First-principles data

Compound & Space group & System & Theory & Result \\
\hline
MoSSe & - & sheet, +2% uniaxial strain in its plane, at right angles to a shortest lattice vector & PBEsol & calculated Eg 1.59 eV \\
rock-salt SrTe & Fm-3m & - & SevenNet-0 (machine-learned potential) & atomic volume 38.1 Å³ per atom \\
TaW2Mo & C2/c & - & EAM (force field) & GH 122.7 GPa; Young's modulus (Voigt–Reuss–Hill average) 319.1 GPa; maximum zone-centre vibrational frequency of the computational cell 254.0 1/cm; relative energy vs. the C2/m ordering with 44% heteroatomic pairs 0.093 meV per atom; Poisson's ratio (Voigt–Reuss–Hill average) 0.300; longitudinal acoustic velocity (polycrystalline average) 5.108 km s⁻¹ \\
Cs4V2S5 & Cm & (010) in-plane biaxial strain of -1.6% & PBEsol & largest on-site spin moment 1.411 μ_B; strain-induced change in total energy 1.042 meV per atom; half-trace of the in-plane stress tensor (compression negative) -0.300 GPa \\
wurtzite AlN & - & +1% strain applied along the [11-20] axis & MEAM (force field) & frequency of the lowest Γ-point optical mode (negative values denote imaginary frequencies) 196.7 1/cm \\
CrOBr & - & 2D sheet, +3% equibiaxial in-plane strain & HSEsol & VBM depth below vacuum 7.26 eV \\
WTaNbMo3 & Cmm2 & - & PET-OMat-S (machine-learned potential) & heat of formation -0.06 eV per atom \\
Hg2AsF & P-6m2 & (0001) in-plane biaxial strain of +1.5% & PBE+D3(BJ) & N(E) within ~0.2 eV of EF 0.279 states/eV per atom; ⟨vF⟩ 5.756 10⁵ m/s \\
SnGe2Te3 & P3m1 & - & HSE06 & calculated minimum direct energy gap 0.608 eV \\
IrCuAl3 & P3m1 & in the NiCuAl3 lattice & PBEsol & N(E) within ~0.2 eV of EF 0.191 states/eV per atom \\
NiSbTe4 & P2/m & +1.6% biaxial strain in the (010) plane & PBE+D3(BJ) & unit-cell parameter a 5.342 Å; lattice parameter b 3.947 Å; lattice parameter c 7.525 Å; ρ 7.238 g/cm^3; mean nearest-neighbour (NN) spacing 2.700 Å; minimum first-shell distance around Sb 3.019 Å \\
RhCoPt2 & C2/m & - & PBEsol & N(E) within ~0.2 eV of EF 1.420 states/eV per atom; ⟨vF⟩ 2.992 10⁵ m/s; spin polarization around the Fermi energy -13.69 %; largest on-site spin moment 1.978 μ_B \\